PBEsol + non-self-consistent spin-orbit coupling on rescaled r2SCAN geometries gives a free-standing 1.3 nm thick (0001) film of TaN in P-6m2 (9 atomic layers, both faces Ta-terminated, with 6.7 O atoms/nm² adsorbed in an ordered layer on the top face, 300 K, current along [11-20]) (remark: not checked against measurements; a slightly lower magnetic state may exist) a G_ball/W (ΔE_F = -0.2 eV) of 8.84 G₀/nm, a G_ball/W (ΔE_F = -0.1 eV) of 8.09 G₀/nm, a G_ball/W (ΔE_F = +0.1 eV) of 6.40 G₀/nm and a G_ball/W (ΔE_F = +0.2 eV) of 5.25 G₀/nm.

r²SCAN predicts that layered hexagonal (held flat) AlN with Ca on 4.17% of the cation sites and Sn on 4.17% of the cation sites (stress-free, one quasi-random Al44Ca2Sn2N48 cell) (remark: not checked against measurements) has a ΔE vs. wurtzite (B4) of 242.8 meV per formula unit.

LAK on r2SCAN geometries predicts that a Zn atom (bonded to 3 O; to 4 O without the defect; 1.62 Å from the defect) at an O vacancy (charge 0; the missing O was bonded to 1 Ga and 2 Zn; nearest metals Ga at 1.5 Å, Zn at 1.6 Å, Zn at 1.8 Å, Zn at 2.9 Å and Zn at 3.8 Å) in amorphous gallium zinc oxide with an atomic Ga:Zn ratio of 1:1 (remark: such values missed their lab check; a learned potential made the glass) has an electric quadrupole interaction constant C_Q(⁶⁷Zn) of 17.2 MHz.

r²SCAN gives TiB₂ (titanium diboride) in P6/mmm (AlB2-type structure, in tension along [2-1-10], other stresses relaxed) a d(B–B) (most elongated B–B bond, tensile strain ε = 0%) of 1.746 Å, a d(B–B) (most elongated B–B bond, tensile strain ε = 1%) of 1.758 Å, a d(B–B) (most elongated B–B bond, tensile strain ε = 2.5%) of 1.777 Å, a d(B–B) (most elongated B–B bond, tensile strain ε = 5%) of 1.808 Å, a d(B–B) (most elongated B–B bond, tensile strain ε = 7.5%) of 1.842 Å and a d(B–B) (most elongated B–B bond, tensile strain ε = 10%) of 1.876 Å.

r2SCAN+rVV10 predicts that the Rh_n cluster (n = 2) on a clean wurtzite ZnO(101̄0) slab (lowest form found, unreacted with the surface) (remark: this method missed its lab check; the intact adatom is only metastable; rests on an intact structure that is metastable against reacting with the surface) has an average adatom–adatom binding energy per atom of the cluster, isolated-adatom reference (positive = attractive) of 0.82 eV and a binding energy of one atom to the rest of the adsorbed cluster, relative to an isolated adatom (positive if bound) of 1.63 eV.

HSE06 gives P on Si's site next to interstitial F in 4H-SiC in P63mc (4H polytype, charge +1, spin 1/2, on the quasi-cubic site of Si, about C1 symmetry, nucleus: Si with 4 C at 1.87 to 1.89 Å, 4.39 Å from the atom with the most spin) (remark: this charge is never the stable one; the isotropic part lacks core polarization) a ²⁹Si isotropic hyperfine coupling constant of -15.8 MHz and an anisotropic HF interaction constant b for ²⁹Si (defined by A∥ = a + 2b) of -2.76 MHz.

ωB97M-V/C-PCM//B3LYP-D4 predicts that the cleavage of the In–As bond by aqueous OH⁻ in the InCl₂(H₂O)-AsH₂ cluster model of InAs (3 further explicit waters, etchant at 1 mol/L, hydrolysis) (remark: this method missed its lab check; in ωB97M-V/SMD it lies below a neighboring minimum, so is no barrier from that side; includes the metal's uptake of water; the metal may hold too few waters) has a G_rel(TS2) at 25 °C (In–As bond rupture, isolated reactants = 0) of -22.0 kJ/mol.

RPBE//rev-vdW-DF2 predicts that the dissociation of adsorbed CH₃OH to adsorbed CH₂OH and H on Mo(321) with 1.8 preadsorbed acetylacetonate ligands per nm² (1.67 nm² cell, acac: acetylacetonate) (remark: the layer has a lower arrangement that the search missed; any barrier to entering the layer is left out) has an E_TS relative to the gas-phase reactant of 0.50 eV.

harmonic transition-state theory on optB88-vdW//rev-vdW-DF2 gives the reaction Ti(N(CH3)2)2Cl2* → Ti(N(CH3)2)2Cl* + Cl* on Al-terminated Al3Ti(110) precovered with 2.9 N(CH3)2 per nm² (1.4 nm² cell) (remark: the same calculation in rev-vdW-DF2 missed its lab check on clean surfaces' barriers; the layer rearranges into a higher form than its reference, and a lower one may exist; the barrier may be too high, as the path starts above the reactants' lowest state; the program warned about an electronic state; may be too fast, as any rise to the separated fragments isn't counted) a log10 k_f(200 °C) in s⁻¹ of 5.5, a log10 k_f(300 °C) in s⁻¹ of 6.6 and a log10 k_f(400 °C) in s⁻¹ of 7.4.

TASK on r2SCAN geometries gives ZnO:Ti (P6_3mc, N_Ti = 5.9×10²⁰ cm⁻³, substitutional on 1.39% of the Zn sublattice) (periodic array of neutral dopants, at the undoped r2SCAN lattice, no spin-orbit coupling) (remark: the same calculation in HSE06 missed its lab check) a rigid-band blue shift of the absorption edge of the undoped host at the same electron density of 1.281 eV, an optical effective mass m*_opt from rigidly filling the undoped host's conduction band with as many electrons of 0.460 mₑ and an unscreened plasma frequency ħω_p (rigid-band model of the undoped host, same electron density) of 1.88 eV.

RPBE//rev-vdW-DF2 predicts that the reaction CH3OH* → CH2OH* + H* on Ir(111) precovered with 1.9 hfac per nm² (1.61 nm² cell, hfac: hexafluoroacetylacetonate) (remark: any barrier to entering the layer is left out) has an E_TS relative to the gas-phase reactant of 1.24 eV.

r2SCAN + Landauer transport predicts that Cu at the Σ3 (111)[11̄0] symmetric tilt grain boundary in bcc W (interstitial, 1.44 solute atoms per nm²) (remark: this method missed its lab check on pure metals' clean boundaries; may not be converged) has a solute-induced increase in specific grain boundary resistance of -0.17 fΩ m², an ASR (area-specific resistance) of 1.30 fΩ m², a 1 − T̄ (T̄ = mean electron transmission probability) of 52.3 % and a G/A (Landauer) of 0.4034 ×10¹⁵ S/m².